Calculated properties

Q: What does LDA on r²SCAN+rVV10 geometries give for a free-standing (111) slab of polar orthorhombic (Pca21) ZrO2 with 6 cation layers (polar axis c, 1×2 cell, with 2 × (OH⁻ added on the positive face and H⁺ added on the negative face), doped with 1 Si for Zr per 92 Å² cell, dopants in the middle layers) (remark: not checked against measurements)?
A: The E_sol (α-cristobalite in, m-ZrO2 out) is 1.759 eV per Si.

Task: estimate the one-shot HSE06 on r²SCAN+rVV10 orbitals and geometries result for a free-standing (0001) film of 6 cation layers cut from hexagonal (P-3m1) La2O3 (indexed on a 3.9 × 3.9 × 6.1 Å cell, 2×2 cell, bare, doped with 1 Si for La and 1 N for O per 53 Å² cell, dopants in the outermost cation layer) (remark: not checked against measurements; includes a lasting rearrangement of the host).
Answer: solution energy (taking up α-cristobalite and NH3 and giving off hexagonal La2O3 and H2O) 1.311 eV per Si